Cr₂MoS₆ (C2/m), nanosheet, 2L | PBE+D3(BJ) | mean distance to the nearest neighbour: 2.276 Å | height between the outermost atoms: 8.703 Å | mean spacing of the layers: 5.550 Å